compound & space group & theory & ΔHf [eV/atom] \\
\hline
tetragonal Cu1 Mn1 Pt2 & P4/mmm & r²SCAN & -0.47 \\
monoclinic Bi3 F12 Sb1 & Pm & r²SCAN & -2.56 \\
orthorhombic Co1 Fe1 Sc1 & Cmcm & PBE & -0.32 \\
orthorhombic aluminum oxybromide & Pca2₁ & PBE & -2.15 \\
monoclinic As1 H6 Li1 O6 & P2₁ & r2SCAN+rVV10 & -1.30 \\
Cu2BeBr4 & I-42m & r²SCAN & -0.69 \\
rhombohedral ordered GeSe₀.₅S₀.₅ & R3m & r2SCAN+rVV10 & -0.19 \\
cubic Ru2 S4 Sn1 & Fd-3m & PBE & -0.33 \\